Simulation summary

formula; system; functional; remark; common logarithm of the reaction frequency per free site in s⁻¹ at 25 °C, gas supplied at 1 Torr; common logarithm of the reaction frequency per free site in s⁻¹ at 250 °C, gas supplied at 1 Torr; common logarithm of the reaction frequency per free site in s⁻¹ at 600 °C, gas supplied at 1 Torr; log10 k_ads→TS (s⁻¹) at 25 °C, adsorbed state as reactant; log10 k_ads→TS (s⁻¹) at 250 °C, adsorbed state as reactant; log10 k_ads→TS (s⁻¹) at 600 °C, adsorbed state as reactant
H-terminated Si(111) with one H per top-layer Si atom; etch step (*Si)SiH2(OH) + HF(g) → *SiH + SiH2F(OH)(g) (HF breaking the last Si-Si back bond), lateral cell area of 1.15 nm²; transition-state theory on rev-vdW-DF2//r2SCAN+rVV10; r2SCAN+rVV10 missed its lab check on barriers; -15.2; -7.6; -3.5; -11.4; -1.4; 3.9